## Ni₃RhAl₆ (space group Amm2)
DFT (PBEsol) results
formation energy per atom: -0.60 eV/atom

## MgZn₃Ge₄As₈ (space group P1)
PET-OMat-S (machine-learned potential) results
frequency of the lowest Γ-point optical mode (negative values denote imaginary frequencies): 50.88 cm^-1

## NaZnCl₃ (space group R-3)
DFT (PBEsol) results
me*: 0.38 mₑ

## Pb₄SiGe₃ (space group Pmm2)
r2SCAN meta-GGA results
formation energy per atom: 0.23 eV/atom

## WNi4 (space group I4/m), +1.2% uniaxial strain along [110]
PET-OMAD-S (machine-learned potential) results
strain-induced change in total energy: 1.097 meV/atom
axial stress under uniaxial loading (tensile positive): 2.602 GPa

## Lu₆TaO₁₂ (space group R-3)
DFT (PBEsol) results
remark: doubtful: the average over energy may be far from the value at the Fermi level itself, and can even change the other way
near-Fermi-level density of states (DOS, window half-width ≈ 0.4 eV): 0.493 states/eV per atom

## HfNb₅Au₂ (space group P-4m2)
DFT (PBEsol) results
near-Fermi-level density of states (DOS, window half-width ≈ 0.4 eV): 1.028 states/eV per atom
shear modulus (VRH average): 72.63 GPa
Young's modulus (Voigt–Reuss–Hill average): 193.1 GPa
Γ-point frequency of the computational cell's topmost phonon branch: 250.3 cm^-1
Nb₃Au–Hf₃Au mixing energy (Pm-3n endmembers as reference): -11.99 meV/atom
ν_VRH: 0.330

## ScGaAl₂N₄ (space group P3m1)
r²SCAN+D3(BJ)-ATM results
formation energy per atom: -1.41 eV/atom

## Mg₃Sr (space group Fm-3m)
MS-B86bl results
computed energy gap: 0.00 eV

## ScMgPd6 (space group P4/mmm)
DFT (PBEsol) results
formation energy per atom: -0.66 eV/atom

## In₂GaAlP₄ (space group I-4)
PET-OMat-S (machine-learned potential) results
In₃AlP₄–Ga₃AlP₄ mixing energy (I-42m endmembers as reference): 2.070 meV/atom

## ScRhAu4 (space group C2/m)
HSE06 hybrid DFT results
computed energy gap: 0.00 eV